Computed values

rVV10 run on In₂Te₅ in C2/m, #12, two-dimensional crystal, layer count 1 finished: ionization potential = 5.12 eV
BEEF-vdW run on NbPtCu in P-6m2, #187, (11-20) surface, 8.6 Å slab finished: density of states within about 0.2 eV of the Fermi level = 0.931 states/eV per atom
r²SCAN run on Ta₂Ti₃C₅ in R-3m, #166, neutral C vacancy (next to 3 Ta and 3 Ti), 40 atoms per supercell, pure elements as reference finished: formation energy = 1.03 eV
r²SCAN run on ScNiGe in Pnma, #62, (010) surface, 6.1 Å slab finished: surface energy = 1.87 J/m²
r²SCAN run on Ti4VCrN6 in C2/m, neutral N vacancy (next to 1 Cr, 3 Ti and 2 V), 24-atom cell finished: mean outward shift of the defect site's first shell of neighbours = 0.047 Å, largest shift of a host atom = 0.086 Å
PET-MAD-S 1.6 (machine-learned potential) run on Pb₄Si₄Ge₃C₅ in Imm2, #44 finished: shear modulus (Hill average) = 35.16 GPa, Young's modulus (Hill average) = 91.04 GPa, highest zone-centre vibration of the computed cell = 747.0 cm⁻¹, Poisson's ratio (Hill average) = 0.294, longitudinal speed of sound in a polycrystal = 4.252 km/s, transverse speed of sound in a polycrystal = 2.295 km/s
PBEsol run on Mg₂Rh₆C in Fm-3m, #225, C-site P, substitution level 1/4 finished: substitution energy = -1.13 eV
PET-MAD-S 1.6 (machine-learned potential) run on CsRbH₂Cl₄ in I422, #97 finished: formation energy = -1.45 eV per atom
PBEsol run on AgAuCuSn in P3m1, (11-20) surface, 8.4 Å film finished: surface energy = 0.86 J/m²
r²SCAN run on W₂IrPt in P4/mmm, #123 finished: density of states within about 0.2 eV of the Fermi level = 0.545 states/eV per atom, mean Fermi velocity = 5.162 10⁵ m/s
r²SCAN run on L12 TiIr3 in Pm-3m, (311) surface, 4.6 Å film finished: mean distance to the nearest neighbour = 2.575 Å, distance between the film's outermost nuclei = 3.186 Å, shortest distance between two atoms = 2.521 Å
r²SCAN run on Rh₃Ga in Pm-3m, #221, (111) surface, 10.9 Å slab finished: surface energy = 1.65 J/m²
r²SCAN run on AuCrTe₂ in R-3m, #166, (11-20) surface, 9.9 Å slab finished: work function = 5.30 eV
r²SCAN run on Sr₂Rh₄ZnGa₃ in C222, #21 finished: lattice constant a = 6.162 Å, lattice constant b = 6.168 Å, lattice constant c = 9.958 Å
HSE06 run on Pt₂CuAl in P4/mmm, #123, Al-site Na, substitution level 1/8 finished: density of states within about 0.4 eV of the Fermi level = 0.185 states/eV per atom
HSEsol run on In₈Te₂Se₃S₃, two-dimensional crystal (remark: doubtful) finished: ionization potential = 6.02 eV
HSE06 run on Ca₂Mg₄Zn in R-3m, #166, (0001) surface, 7.4 Å slab (remark: doubtful) finished: density of states within about 0.2 eV of the Fermi level = 0.454 states/eV per atom
r²SCAN run on Mn2Pd6Ag in C2/m, (100) surface, 8.2 Å film (remark: not the ground state) finished: density of states within about 0.2 eV of the Fermi level = 0.611 states/eV per atom, spin polarisation near the Fermi level = -20.71 %, largest spin moment on one atom = 4.398 μB
HSE06 run on LuAgSn in P63mc, (10-10) surface, 8.0 Å film finished: work function = 4.42 eV
vdW-DF3-opt1 run on TaMo₂Si₆ in C2/m, #12, (100) surface, 17.8 Å slab finished: work function = 4.99 eV
r²SCAN run on KAg₃Te₂ in C2/m, #12, (110) surface, 13.0 Å slab finished: calculated band gap = 1.12 eV
HSE06 run on BaYNO in Pca21, (110) surface, 10.9 Å film finished: ionization potential = 2.62 eV
PBEsol+SOC run on TbNiSb₂ in P4/nmm, #129 finished: net magnetic moment = 1.45 μB per atom
r²SCAN run on BaOsO3 in Pm-3m, neutral Ba vacancy, 35-atom cell (remark: doubtful) finished: net spin moment of the cell = 13.44 μB
LDA run on Ge₃Se₄ in C2/m, #12, (110) surface, 7.1 Å slab finished: work function = 5.08 eV
r²SCAN+rVV10 run on Ni₅Si in P-62m, #189, (10-10) surface, 7.3 Å slab finished: work function = 4.64 eV
HSE06 run on SrCaZr₂O₆ in Pmn2₁, #31 (remark: doubtful: it includes the strain energy of another functional's geometry) finished: energy of mixing from SrZrO3 and CaZrO3 in the Pnma structure = 7.823 meV/atom
r²SCAN run on Sn₃Ge₂Si₂ in P1, #1, Si-site Al (next to 3 Ge and 1 Si), substitution level 1/8 finished: substitution energy = -0.26 eV
LDA run on Ru4FeGa5 in P4/mmm (remark: doubtful: it includes the strain energy of another functional's geometry) finished: formation energy = -0.25 eV per atom
vdW-DF2 run on Cu₉Al₂Ge in P4/mmm, #123, Ge-site In, substitution level 1/4 finished: substitution energy = -0.05 eV
LDA run on MgNi2Ga in P4/mmm, (110) surface, 6.2 Å film (remark: doubtful: it includes the strain energy of another functional's geometry) finished: surface energy = 1.51 J/m²
HSE06 run on MnFe₂Ni₃ in P4/mmm, #123 finished: density of states within about 0.2 eV of the Fermi level = 0.381 states/eV per atom, spin polarisation near the Fermi level = -48.69 %, largest spin moment on one atom = 3.756 μB